First-principles data

crystal	system	method	remark	initial-state O 1s binding-energy shift (relative to its element's mean in the defect-free film) [eV]	initial-state O 1s binding-energy shift (relative to the same atom without the defect) [eV]
amorphous InGaZnO4	O atom (neighbours Ga at 1.86 Å (which has 4 O), In at 2.15 Å (6 O), In at 2.16 Å (5 O); 2.57 Å from the defect) at interstitial H (charge -1; as H on metal; nearest metals Zn at 1.7 Å, Ga at 1.7 Å, Ga at 3.1 Å, In at 3.4 Å and In at 3.4 Å)	DFT-r2SCAN	not checked against measurements; a learned potential made the glass; usually not the lowest form at this charge; includes a lasting rearrangement of the glass; without the cell's charged background, about 0.2 eV higher per unit of positive charge; with the core hole its sign may differ	-0.22	-0.75
a-InZnO (In:Zn = 1:3)	O atom (bonded to 2 In and 2 Zn; 3.30 Å from the defect) at interstitial H (charge +1; as a hydroxyl; nearest metals Zn at 2.4 Å, Zn at 2.5 Å, Zn at 2.5 Å, Zn at 2.5 Å and In at 2.6 Å)	DFT-r2SCAN	not checked against measurements; a learned potential made the glass; without the cell's charged background, about 0.2 eV higher per unit of positive charge; with the core hole its sign may differ	0.29	-0.16
amorphous 1:2:1 indium-gallium-zinc oxide	O atom (bonded to 1 In, 1 Ga and 1 Zn; to 1 In, 1 Ga and 2 Zn without the defect; 3.55 Å from the defect) at interstitial H (charge +1; as a hydroxyl; nearest metals Ga at 2.4 Å, Ga at 2.4 Å, Zn at 2.4 Å, Ga at 2.7 Å and Zn at 2.8 Å)	DFT-r2SCAN	not checked against measurements; a learned potential made the glass; without the cell's charged background, about 0.2 eV higher per unit of positive charge; with the core hole its sign may differ	-0.28	-0.26
amorphous 2:1:1 indium-gallium-zinc oxide	O atom (bonded to 2 Ga and 2 Zn; 3.19 Å from the defect) at an O vacancy (charge 0; the missing O was bonded to 2 Ga and 1 Zn; nearest metals Ga at 1.4 Å, Ga at 1.5 Å, Zn at 2.1 Å, Ga at 2.8 Å and Ga at 3.7 Å)	DFT-r2SCAN	not checked against measurements; a learned potential made the glass; with the core hole its sign may differ	0.29	-0.20